DFT results

zinc gallium sulfide (ZnGa2S4) in P-42m was studied in r2SCAN+D3(BJ) (remark: doubtful: it includes the strain energy of another functional's geometry), where its energy relative to the I-4 phase equals 6.22 meV per atom.
LiH2N in P-421m was studied in r2SCAN+D3(BJ) (remark: doubtful: it includes the strain energy of another functional's geometry), where its energy relative to the I-4 phase equals 18.19 meV per atom.